DFT results

DFT-LDA predicts that RbAgS [P6₃/mmc] (remark: doubtful: the gap is so narrow that the bands may be inverted) has a mean electron effective mass of 0.06 electron masses.

r2SCAN+D3(BJ) predicts that Na₂PtIBr₅ [P1] (remark: doubtful) has a mean electron effective mass of 1.46 electron masses.